Calculated properties

rev-vdW-DF2 run on 2-atom Mg cluster on the bare m-HfO2(-111) surface, most stable configuration found, no reaction with the surface (remark: the same calculation in r2SCAN+rVV10 missed its lab check) finished: energy per atom relative to the bulk metal = 0.65 eV, binding energy per atom against free atoms (positive if bound) = 0.72 eV
rev-vdW-DF2 run on a 3-atom Nb cluster on monolayer WS2, lowest form found, unreacted with the surface (remark: the same calculation in r2SCAN+rVV10 missed its lab check; a cluster changed between flat and heaped in this method) finished: energy per atom relative to the bulk metal = 2.91 eV
DFT-PBEsol run on 4-atom Mg cluster on Si(100)-(2×1):H with one H on each dimer atom, most stable configuration found, no reaction with the surface (remark: the same calculation in r2SCAN+rVV10 missed its lab check; rests on an intact structure that is metastable against reacting with the surface) finished: energy per atom relative to the bulk metal = 0.91 eV, binding energy per atom against free atoms (positive if bound) = 0.80 eV, energy to split into adsorbed clusters of 2 and 2 atoms = 0.58 eV